TASK predicts that BaGe3SiO9 [No. 188] has a theoretical Eg,dir^TASK − Eg,fund^TASK of 0.12 eV.